Calculated properties

Task: estimate the r²SCAN result for the O7Si2(01-12) surface (R-3m) (remark: may be polar).
Answer: surface energy γ 0.75 J/m^2

Q: What does r²SCAN give for the AlGdNb2O6(1 2 1) surface (Ima2)?
A: The surface energy γ is 1.59 J/m^2.

Task: estimate the r²SCAN result for the Mo5N8Ta6W(0 0 1) surface (Pmm2).
Answer: surface energy γ 1.39 J/m^2

Task: estimate the r²SCAN result for the Ba2La2MgO12Ti3(10-14) surface (R-3).
Answer: surface energy γ 1.16 J/m^2

Task: estimate the r²SCAN result for the (10-10) surface of Ca2Mo3O8 (P63mc).
Answer: surface energy γ 1.61 J/m^2

Q: What does r²SCAN give for the Ag2BaLiMg2Sb4Y(1 0 2) surface (P2_1/m)?
A: The surface energy γ is 0.53 J/m^2.

Q: What does r²SCAN+rVV10 give for the Te3Y(0 1 0) surface (Cmcm)?
A: The surface energy γ is 0.19 J/m^2.

Task: estimate the r²SCAN+rVV10 result for the In5NaTe8(1 0 0) surface (I-4m2).
Answer: surface energy γ 0.33 J/m^2

Q: What does r²SCAN give for the AuCu2Ga8(1 0 2) surface (P4/mmm)?
A: The surface energy γ is 0.82 J/m^2.

Q: What does r²SCAN give for the (20-1) surface of La4IrO7 (C2/m)?
A: The surface energy γ is 0.73 J/m^2.

Task: estimate the r²SCAN result for the (20-1) surface of FeCo2Ni3Pt3 (C2).
Answer: surface energy γ 1.91 J/m^2

Q: What does r²SCAN give for the AgScSe2(0 0 1) surface (I4_1/amd) (remark: perhaps lowered by a distortion)?
A: The surface energy γ is 0.35 J/m^2.

Task: estimate the r²SCAN+rVV10 result for the F4Ti(1 0 2) surface (I4/mmm).
Answer: surface energy γ 0.23 J/m^2

Q: What does r²SCAN+rVV10 give for the Cl5CsI2(0 1 -2) surface (P-1)?
A: The surface energy γ is 0.19 J/m^2.

Q: What does r²SCAN+rVV10 give for the NNaO2(1 1 0) surface (Imm2)?
A: The surface energy γ is 0.25 J/m^2.

Q: What does r²SCAN give for the ordered Sn0.5Ge0.5Te(1 0 -1) surface (P2_1/m)?
A: The surface energy γ is 0.23 J/m^2.

Task: estimate the r²SCAN result for the (310) surface of Hf2GeN4 (Fd-3m).
Answer: surface energy γ 1.67 J/m^2

Q: What does r²SCAN give for the Al8GeSc3(0 1 0) surface (Pmmm)?
A: The surface energy γ is 1.25 J/m^2.

Task: estimate the GGA-PBEsol result for the B2NiReTa(1 1 2) surface (Imm2) (no spin).
Answer: surface energy γ 3.19 J/m^2

Task: estimate the r²SCAN result for the Mn2Pd5Sn(0 3 1) surface (Pbam).
Answer: surface energy γ 1.45 J/m^2

Task: estimate the r²SCAN+rVV10 result for the ordered Ta0.5Nb0.5As(1 0 5) surface (Imm2).
Answer: surface energy γ 2.30 J/m^2

Q: What does r²SCAN+rVV10 give for the F6NbO2(3 1 0) surface (Immm) (remark: perhaps lowered by a distortion)?
A: The surface energy γ is 0.12 J/m^2.

Q: What does r²SCAN give for the AlC3LiSi2(1 1 0) surface (Cmc2_1) (remark: may be polar)?
A: The surface energy γ is 2.19 J/m^2.

Task: estimate the r²SCAN result for the Ag5Sc6(1 0 0) surface (Immm).
Answer: surface energy γ 1.21 J/m^2

Q: What does r²SCAN+rVV10 give for the (10-10) surface of BaPdO3 (P63/mmc)?
A: The surface energy γ is 1.01 J/m^2.

Q: What does r²SCAN give for the AsSc(11-20) surface (P6_3/mmc)?
A: The surface energy γ is 0.76 J/m^2.

Q: What does r²SCAN+rVV10 give for the (001) surface of Li3CoTa2O8 (C2/m) (no spin) (remark: may be polar)?
A: The surface energy γ is 0.82 J/m^2.

Q: What does r²SCAN+U give for the CdNiO3(10-17) surface (R-3) (no spin)?
A: The surface energy γ is 1.27 J/m^2.

Q: What does r²SCAN give for the GeInO6Ta(1 1 0) surface (P4_2nm)?
A: The surface energy γ is 1.05 J/m^2.

Task: estimate the r²SCAN+rVV10 result for the As2Ga3GeSb(0 1 0) surface (Imm2) (remark: may be polar).
Answer: surface energy γ 0.76 J/m^2

Q: What does r²SCAN give for the B3BiC3PdSc2(10-17) surface (R3)?
A: The surface energy γ is 1.45 J/m^2.

Task: estimate the r²SCAN+rVV10 result for the SbScTe3(0 0 1) surface (Pnma).
Answer: surface energy γ 0.18 J/m^2